Simulation summary

Crystal, Symmetry, Functional, Orbital-resolved DOS at EF for Pd 4d (eV⁻¹ per Pd atom), Orbital-resolved DOS at EF for Sn 5s (eV⁻¹ per Sn atom), Orbital-resolved DOS at EF for Sn 5p (eV⁻¹ per Sn atom)
MgPd4Sn2, R-3m, r2SCAN, 0.29, 0.092, 0.57